Computed values

We ran HSE06 hybrid DFT on RbCuO2(100) surface [C2/c] (12.7 Å film) and found that its calculated bandgap is 2.46 eV.